First-principles data

As measured, SZn (phase not stated) has an ionisation energy of 7.5 eV. Within PBE0@PBE, the (10-10) face of wurtzite SZn (P6<sub>3</sub>mc) (film thickness 6.6 Å) is found to have an ionization potential of 7.18 eV.
Within GGA-PBE, a freestanding sheet of Cl<sub>2</sub>N<sub>2</sub>TiZr (Pmm2) (3-layer stack) (remark: doubtful) is found to have an electron affinity of 5.43 eV.
GeSiTi<sub>2</sub> (Cmmm) was studied in GGA-PBEsol, where its formation energy equals -0.58 eV/atom.
Within DFT-LDA, AlNb<sub>6</sub>Sn (Pm-3) is found to have a volume of 17.1 Å³/atom.
BaPbAlTaO6 (F-43m) was studied in r²SCAN, where its longitudinal speed of sound in a polycrystal equals 6.088 km/s, its transverse speed of sound in a polycrystal equals 3.446 km/s and its elastic Debye temperature equals 493.2 K.
The (100) surface of MgW (Cmmm) (11.8 Å film) was studied in GGA-PBE, where its density of states within about 0.2 eV of the Fermi level equals 0.792 states/eV per atom.
The (11-20) surface of NaMoO2 (R-3m) (4.2 Å film) was studied in GGA-PBEsol, where its surface energy equals 1.38 J/m2.
Within GGA-PBEsol, B substituting for Si (site 1 of 2) in Sn2Si3Ge5 (I-4m2) (1 in 9) is found to have a substitution energy of 1.00 eV.
Within GGA-PBE, a neutral Se vacancy in a sheet of Mo3Se2S4 (36-atom cell) (remark: doubtful) is found to have an electron affinity of 4.54 eV.
The (101) face of L10 PdPt (film thickness 9.0 Å) was studied in r²SCAN+D3(BJ)-ATM, where its surface energy equals 1.87 J/m2.
Within GGA-PBE, a neutral F interstitial in HfTiSi2O8 (Cmmm) (24-atom cell) is found to have a largest shift of a host atom of 1.280 Å.
Within GGA-PBE, AlGa<sub>3</sub>Ir<sub>4</sub> (Im-3m) (remark: doubtful: it includes the strain energy of another functional's geometry) is found to have a formation energy of -0.51 eV/atom.
A neutral native aluminum interstitial (Al<sub>i</sub>) in Al<sub>4</sub>PSb<sub>3</sub> (P-43m) (pure-element reservoirs, 32-atom supercell) was studied in GGA-PBEsol, where its formation energy equals 1.40 eV.
Pd2GeSi (Pmn21) was studied in r²SCAN, where its density of states within about 0.2 eV of the Fermi level equals 0.251 states/eV per atom.
A neutral missing nitrogen atom (v<sub>N</sub>) (next to 2 Ge and 1 Si) in GeN<sub>2</sub>OSi (Cm) (pure-element reservoirs, 30-atom supercell) was studied in SevenNet-0 (machine-learned potential), where its formation energy equals 2.79 eV.
Within AM05, HfO<sub>4</sub>Zr (P2<sub>1</sub>) is found to have a calculated band gap of 3.95 eV.
Within GGA-PBEsol, a neutral missing sulfur atom (v<sub>S</sub>) in MoSTe<sub>3</sub>W (P3m1) (biaxially strained by +2.4% in the (0001) plane (ordered-cell indices), supercell of 24 atoms) (remark: doubtful) is found to have a net spin moment of the cell of 0.113 μB and a largest spin moment on one atom of 0.047 μB.
Within r²SCANh, O<sub>6</sub>SnSr<sub>2</sub>Ti (I4/m) is found to have a calculated band gap of 4.12 eV.
The (010) surface of Ge5C3 (Cm) (5.0 Å film) was studied in GGA-PBEsol, where its mean distance to the nearest neighbour equals 1.882 Å, its distance between the film's outermost nuclei equals 4.685 Å and its shortest distance between two atoms equals 1.325 Å.
Within GGA-PBEsol, a (10-10) film of TaN (about 8 Å thick, with Nb for the outermost Ta) is found to have a density of states within about 0.2 eV of the Fermi level of 0.415 states/eV per atom.
The (100) face of BaOSZn (Cmcm) (film thickness 7.8 Å) was studied in optB88-vdW, where its ionization potential equals 4.29 eV.
Within GFN1-xTB (tight binding), NbSe<sub>8</sub>W<sub>3</sub> (P-6m2) is found to have a density of states within about 0.4 eV of the Fermi level of 0.330 states/eV per atom.
A sheet of WMoS2Se2 (Cm) (2 layers) was studied in LDA (VWN), where its hole mass (harmonic mean over directions) equals 1.368 m_e.
As measured, HgTe (F-43m) has an ionisation energy of 5.5 eV (photoelectric threshold). The (110) face of HgTe (F-43m) (film thickness 11.5 Å) was studied in r²SCAN+D3(BJ), where its ionization potential equals 5.02 eV.
When F3Mo (R-3c) is measured, the ordered moment is 3 μB (distorted ReO3 type, for Mo). Within HSE06@PBE, F<sub>3</sub>Mo (R-3c) is found to have a calculated widest gap near the Fermi level of 3.821 eV, a calculated gap between filled and empty levels of 3.821 eV and a largest spin moment on one atom of 2.346 μB.
Within PBE+D3(BJ), the (11-20) face of CuPt-ordered AlAs<sub>2</sub>Ga (film thickness 6.1 Å) is found to have an electron affinity of 4.83 eV.
Within PET-OMAD-S (machine-learned potential), ClLuPY (R3m) (remark: doubtful: it relaxed to a cell whose proportions differ from the given one's by over 8%) is found to have a volume of 21.3 Å³/atom.
Within GGA-PBEsol, a substitutional aluminum impurity at the mercury site (Al<sub>Hg</sub>) in β-HgS (F-43m) (on 1 of 16 sublattice sites) (remark: doubtful) is found to have a substitution energy of -1.79 eV.
A sheet of BiSbSeTe2 (R3m) (2 layers) was studied in DFT-LDA (remark: doubtful), where its ionization potential equals 4.96 eV.
Within GGA-PBE, Ge<sub>3</sub>Ni<sub>4</sub>SiTi<sub>4</sub> (Pm) is found to have a formation energy of -0.72 eV/atom.
Within GGA-PBEsol, the (010) surface of Pt2In3Al (Cmmm) (18.8 Å film) is found to have a mean distance to the nearest neighbour of 2.629 Å, a distance between the film's outermost nuclei of 17.96 Å and a shortest distance between two atoms of 2.536 Å.
The (11-20) face of hcp Fe (film thickness 4.9 Å) was studied in GGA-PBEsol (remark: doubtful), where its mean distance to the nearest neighbour equals 2.273 Å, its distance between the film's outermost nuclei equals 3.388 Å and its shortest distance between two atoms equals 2.256 Å.